Computed values

We ran LC-ωPBE-D3(BJ)/SMD//B3LYP-D4 on the aqueous cleavage of the Si-H bond of Si(GeH3)3-H (a cluster model of SiGe) by HF2⁻ with NH4⁺ (3 further explicit waters, etchant at 1 mol/L, its parts already together, associative path) (remark: this method missed its lab check) and found that its Gibbs energy of the reactant complex relative to the separated reactants (25 °C) is 21.5 kJ/mol, its Gibbs energy of the intermediate relative to the separated reactants (adduct, 25 °C) is 74.4 kJ/mol, its Gibbs energy of the second transition state relative to the separated reactants (Si-H breaks and H transfer, 25 °C) is 91.7 kJ/mol and its Gibbs energy of the product complex relative to the separated reactants (25 °C) is -21.6 kJ/mol.